Simulation summary

- Ni$_{4}$ZnGa (C2/m): r2SCAN reflectance (450 nm) 47 %, reflectance (550 nm) 53 %, reflectance (633 nm) 59 %, reflectance (650 nm) 60 %
- CaNi5Ga7 (Imm2): r2SCAN reflectance (450 nm) 47 %, reflectance (550 nm) 49 %, reflectance (633 nm) 56 %, reflectance (650 nm) 58 %
- Hf6RhTe2 (P-62m): r2SCAN reflectance (450 nm) 50 %, reflectance (550 nm) 52 %, reflectance (633 nm) 56 %, reflectance (650 nm) 58 %
- La$_{3}$Pd$_{4}$Zn$_{4}$ (C2/m): r2SCAN reflectance (450 nm) 46 %, reflectance (550 nm) 52 %, reflectance (633 nm) 64 %, reflectance (650 nm) 65 %
- Sn$_{3}$Te (P4/mmm): r2SCAN+rVV10 reflectance (450 nm) 80 %, reflectance (550 nm) 79 %, reflectance (633 nm) 78 %, reflectance (650 nm) 76 %
- BaCu$_{2}$Si$_{3}$ (Cmcm): r2SCAN reflectance (450 nm) 46 %, reflectance (550 nm) 49 %, reflectance (633 nm) 51 %, reflectance (650 nm) 51 %
- PdCuSn$_{2}$ (P2$_{1}$/m): r2SCAN reflectance (450 nm) 64 %, reflectance (550 nm) 68 %, reflectance (633 nm) 72 %, reflectance (650 nm) 72 %
- Ba$_{2}$Pt$_{4}$ZnGa$_{3}$ (P-4m2): r2SCAN reflectance (450 nm) 44 %, reflectance (550 nm) 56 %, reflectance (633 nm) 61 %, reflectance (650 nm) 60 %
- Ti$_{4}$GaC$_{2}$ (Cmcm): r2SCAN reflectance (450 nm) 46 %, reflectance (550 nm) 49 %, reflectance (633 nm) 47 %, reflectance (650 nm) 46 %
- Zr$_{6}$In$_{2}$N (Fm-3m): r2SCAN reflectance (450 nm) 55 %, reflectance (550 nm) 49 %, reflectance (633 nm) 44 %, reflectance (650 nm) 43 %
- Ta$_{4}$Mo$_{3}$ (I4/mmm): r2SCAN reflectance (450 nm) 52 %, reflectance (550 nm) 55 %, reflectance (633 nm) 54 %, reflectance (650 nm) 54 %
- BaNi$_{2}$In (P6$_{3}$/mmc): r2SCAN reflectance (450 nm) 55 %, reflectance (550 nm) 49 %, reflectance (633 nm) 47 %, reflectance (650 nm) 48 %
- Sr4SnRuO8 (P4/mmm): r2SCAN reflectance (450 nm) 15 %, reflectance (550 nm) 17 %, reflectance (633 nm) 13 %, reflectance (650 nm) 13 %
- MgVIr$_{2}$ (P4/mmm): r2SCAN reflectance (450 nm) 56 %, reflectance (550 nm) 54 %, reflectance (633 nm) 55 %, reflectance (650 nm) 56 %
- AuSn3Te4 (R3m): r2SCAN+rVV10 reflectance (450 nm) 59 %, reflectance (550 nm) 62 %, reflectance (633 nm) 61 %, reflectance (650 nm) 60 %
- PdPtAl$_{2}$ (Fm-3m): r2SCAN reflectance (450 nm) 31 %, reflectance (550 nm) 43 %, reflectance (633 nm) 81 %, reflectance (650 nm) 85 %
- VRu$_{2}$Pd (P4/mmm): r2SCAN reflectance (450 nm) 73 %, reflectance (550 nm) 73 %, reflectance (633 nm) 71 %, reflectance (650 nm) 71 %
- Co2ZrIn (Fm-3m): r2SCAN reflectance (450 nm) 51 %, reflectance (550 nm) 47 %, reflectance (633 nm) 45 %, reflectance (650 nm) 45 %
- Ca$_{3}$Pd$_{2}$Sn$_{3}$ (C2/m): r2SCAN reflectance (450 nm) 45 %, reflectance (550 nm) 52 %, reflectance (633 nm) 60 %, reflectance (650 nm) 60 %
- Sc$_{2}$RuZn$_{4}$ (P4/nmm): r2SCAN reflectance (450 nm) 56 %, reflectance (550 nm) 54 %, reflectance (633 nm) 56 %, reflectance (650 nm) 58 %
- Ti$_{2}$Be$_{17}$ (P6$_{3}$/mmc): r2SCAN reflectance (450 nm) 49 %, reflectance (550 nm) 49 %, reflectance (633 nm) 54 %, reflectance (650 nm) 54 %
- LaPd$_{2}$Ga$_{3}$ (P6/mmm): r2SCAN reflectance (450 nm) 46 %, reflectance (550 nm) 52 %, reflectance (633 nm) 63 %, reflectance (650 nm) 64 %
- Ca6CuSb2 (P-62m): r2SCAN+rVV10 reflectance (450 nm) 32 %, reflectance (550 nm) 24 %, reflectance (633 nm) 45 %, reflectance (650 nm) 45 %
- BaLaZn$_{2}$Si$_{2}$ (P-3m1): r2SCAN reflectance (450 nm) 40 %, reflectance (550 nm) 39 %, reflectance (633 nm) 48 %, reflectance (650 nm) 49 %